First-principles data

| crystal | symmetry | system | method | result |
|---|---|---|---|---|
| YTiSb | I4/mmm | - | r2SCAN | density of states at the Fermi level with spin-orbit coupling 0.60 per eV per atom |
| rhombohedral Cu4 Zn3 | R-3, No. 148 | - | r2SCAN | mean atomic volume 12.3 Å³/atom |
| tetragonal Li4 S1 Se1 | P4/mmm, No. 123 | - | r2SCAN | effective mass of electrons in the (001) plane 0.45 m₀; effective mass of electrons along the crystallographic c axis 0.31 m₀ |
| orthorhombic Cu1 O1 Sb1 Se1 | Aem2, No. 39 | Sb-121 Moessbauer spectrometry | r2SCAN | Sb IS vs. InSb -6.21 mm/s; quadrupolar coupling constant at the Sb nucleus 9.13 mm/s; Sb-site Vzz -20.8 ×10²¹ V/m²; asymmetry parameter of the electric field gradient at Sb 0.23 |